Simulation summary

A neutral Rh vacancy (5-fold site) in La2Rh3AlSi4 (space group P-4m2) (30-atom cell, from the pure elements) was studied in LAK (remark: doubtful: it includes the strain energy of another functional's geometry), where its E_form equals 2.1 eV.
A neutral palladium vacancy (site 1 of 5) in Pd14TiMg (space group #123) (32-atom cell, chemical potentials of the pure elements) was studied in TM (remark: doubtful: it includes the strain energy of another functional's geometry), where its E_form equals 1.8 eV.